Calculated properties

## Hf5Ge3 (P63/mcm), r2SCAN structure
HSE06 results
Fermi velocity averaged over the Fermi surface: 5.29 ×10⁵ m/s

## gaseous Nb(NtBu)I3
PBE0-D3(BJ) results
dipole moment: 2.90 D
highest occupied molecular orbital (HOMO) energy: -7.45 eV
theoretical H-L gap: 4.55 eV
ZPE correction to the electronic energy: 338.2 kJ/mol
absolute entropy at 298 K (standard state): 518 J/(mol K)
ω of the strongest IR band (harmonic): 1303 cm^-1

## Ir (Fm$\bar{3}$m, cubic), point defect $\mathrm{F_{Ir}}$
RPBE + defect scattering theory results
dρ_0/dc (c → 0): 4.85 μΩ cm per at.%

## fluorinated bixbyite In2O3(111), with 3.4 bridging F per nm², after replacing 1.7 O per nm² by 2 F each, reaction O(surface) + F2(g) → 2 F(surface) + 1/2 O2(g), 1.78 nm² cell
RPBE//r²SCAN+rVV10 results
remark: not checked against measurements
avg. reaction energy, zero to current coverage: -3.88 eV

## a-In–Ga–Zn–O with cation ratio In:Ga:Zn = 5:1:3, Zn atom (neighbours O at 1.91, 1.96 and 1.97 Å; nearest metal Zn at 2.66 Å; 1.71 Å from the defect) at an O vacancy (charge +1; the missing O was bonded to 2 In and 2 Zn; nearest metals Zn at 1.7 Å, In at 2.1 Å, In at 2.2 Å, Zn at 2.9 Å and Zn at 3.4 Å)
r²SCAN results
remark: not checked against measurements; a learned potential made the glass; the structure isn't a minimum in HSE06; it may ionize in a larger cell; the isotropic part lacks core polarization; this form is never the stable one in HSE06
isotropic ⁶⁷Zn hyperfine coupling constant: 177 MHz
smallest-magnitude principal component of the zinc-67 hyperfine interaction: 169 MHz
principal value of A(⁶⁷Zn) with the second-largest magnitude: 170 MHz
⁶⁷Zn hyperfine principal value (largest in magnitude): 192 MHz

## (2×2)-O_hcp/Ru(0001) at θ_O = 0.25, O atom (bonded to H and C; donating an H bond to O) of intact adsorbed tBuCOOH, surface coverage 0.99 nm⁻²
RPBE ΔSCF on r²SCAN+rVV10 geometries results
remark: its lab check passed, but had no case like this
O 1s binding energy (referenced to the Fermi level, calibrated to one measured line): 533.16 eV

## Si-I, point defect $\mathrm{Zn_{Si}}$, q = -2, without phonon-carrier scattering
r²SCAN + T-matrix and Boltzmann transport results
remark: this method missed its lab check on dopants that give free carriers
number density of defects degrading the 300 K lattice thermal conductivity by 10%: 5.9e+18 cm^-3
number density of defects degrading the 300 K lattice thermal conductivity by 50%: 1.3e+20 cm^-3

## CaTiO$_{3}$ perovskite, (001) film clamped to the lattice of SrMoO3, space group Pmn21, pseudocubic axes a ≤ b, single domain at 0 K and fixed strain
GGA-PBEsol results
remark: the same calculation in r2SCAN+rVV10 missed its lab check; the cell is polar, so this may be a frozen ferroelectric's response; r2SCAN+rVV10 overestimates undoped CaTiO3's permittivity
mean static relative permittivity: 38.9
static dielectric constant perpendicular to the film: 47.2
static dielectric constant ε$_{0}$ in the a direction: 34.8
static permittivity ε$_{b}$: 34.8
static permittivity parallel to the c axis: 47.2